Computed values

Sb2Te3, recoiling Te atom, tetradymite structure, bonded to 3 Sb, 140-atom cell at 0 K, at r2SCAN+rVV10's lattice, kicked about 3° off [0001], 53° from pointing at a bonded neighbour, on a line that passes 2.3 Å from the Te atom 3.8 Å ahead, one trajectory after a recoil of 11.9 eV by r²SCAN molecular dynamics -> time at which the potential energy reaches its maximum 318.9 fs, displacement of the primary knock-on atom from its lattice site at maximum potential energy 2.30 Å, shortest Sb-Sb interatomic distance in the supercell during the trajectory 3.22 Å, d$_{min}$(Sb–Te) reached in the cell 2.52 Å, shortest Te-Te interatomic distance in the supercell during the trajectory 2.77 Å